First-principles data

Calculations on Cu substituting for Au in HfAuIn in Cmcm (1 in 10) with SOGGA11 yield a density of states within about 0.4 eV of the Fermi energy of 0.364 states/eV per atom.

Calculations on a neutral Ta vacancy in TaTi5C4Si2 in P-3m1 (48-atom cell) with HSE06 yield a density of states within about 0.4 eV of the Fermi energy of 0.248 states/eV per atom.

With LDA, we obtain for a substitutional niobium impurity at the titanium site in TiIrRhIn in I-4m2 (sublattice concentration 1/8) a density of states within about 0.4 eV of the Fermi energy of 0.442 states/eV per atom.

With PBEsol, we obtain for a substitutional tin impurity at the titanium site in NiAs-type titanium monosulphide (sublattice concentration 1/18) a density of states within about 0.4 eV of the Fermi energy of 0.620 states/eV per atom.

With r²SCAN, we obtain for a neutral vacancy on the silicon sublattice (site 1 of 2) in SnSi3C2Ge2 in Fmm2 (32-atom host supercell) (remark: doubtful: the cells may differ in a second way, such as a distortion that only some of them made, so their differences needn't come from the stated change) a density of states within about 0.4 eV of the Fermi energy of 0.210 states/eV per atom.

With LDA, we obtain for a neutral vacancy on the hafnium sublattice in ScHfN2 in R-3m (28-atom host supercell) a density of states within about 0.4 eV of the Fermi energy of 0.160 states/eV per atom.

With r²SCAN, we obtain for a neutral vacancy on the zinc sublattice in LaSc2Zn in P4/mmm (32-atom host supercell) a density of states within about 0.4 eV of the Fermi energy of 1.236 states/eV per atom.

Calculations on LaPd8In2 in P-1 with AM05 yield a density of states within about 0.4 eV of the Fermi energy of 0.430 states/eV per atom.

Calculations on V substituting for Nb in NbAu in Cmme (1 in 16) with r²SCAN yield a density of states within about 0.4 eV of the Fermi energy of 0.621 states/eV per atom.

Calculations on neutral carbon at an interstitial site in RhZn15 in P312 (48-atom host supercell) with HSE06 yield a density of states within about 0.4 eV of the Fermi energy of 0.205 states/eV per atom.

With r²SCAN, we obtain for Cd substituting for In (next to 1 Ag, 6 In and 4 Ni) in Ni5AgIn9 in P31m (11.1% Cd) a density of states within about 0.4 eV of the Fermi energy of 0.325 states/eV per atom.

With LDA+SOC, we obtain for InGaB2As3Sb in P1 a density of states within about 0.4 eV of the Fermi energy of 0.128 states/eV per atom.

With LDA, we obtain for a substitutional cobalt impurity at the nickel site (site 5 of 5) in PtNi12Sb3 in P4/mmm (doped with 8.33% cobalt) a density of states within about 0.4 eV of the Fermi energy of 1.262 states/eV per atom, a spin polarization near the Fermi level of -4.50 %, a net spin magnetic moment per cell of 0.637 Bohr magnetons and a largest on-site spin moment of 0.102 Bohr magnetons.

Calculations on TaW2CN2 in P3m1 with WC yield a density of states within about 0.4 eV of the Fermi energy of 0.304 states/eV per atom.

With HSE06+D3(BJ), we obtain for a neutral Ta vacancy in TaNbW2S8 in P-6m2 (48-atom cell) a density of states within about 0.4 eV of the Fermi energy of 0.271 states/eV per atom.

Calculations on TiCu3Zn4 in P4/mmm with BEEF-vdW yield a density of states within about 0.4 eV of the Fermi energy of 0.492 states/eV per atom.